{"formula": "β-Si3N4(0001) with 6.0 NH2 and 6.0 NH per nm²", "case": "etch step (*N)SiF3 + SF4(g) → *N(SF3) + SiF4(g) (SF4 breaking the last Si-N back bond; once the site has reacted with 2 HF; the site also has a dative bond), 1.50 nm² cell", "xc": "rev-vdW-DF2//r²SCAN+rVV10", "remark": "not checked against measurements; other bonds change too; the reference surface relaxed to a lower form", "reaction energy (from the separated reactants to the separated products) [eV]": 0.44, "reaction energy (from the separated reactants to the adsorbed products, before desorption) [eV]": 0.20}
{"formula": "hydroxylated beta-Ga2O3 (010) surface with 5.8 terminal and 5.8 bridging OH groups per square nanometre", "case": "reaction O-H* + GaMe2(OiPr) → O-GaMe(OiPr)* + CH4 (first ligand exchange), 1.37 nm² surface cell", "xc": "r²SCAN+rVV10", "remark": "not checked against measurements; other bonds change too", "reaction energy (from the separated reactants to the adsorbed products, before desorption) [eV]": -2.62}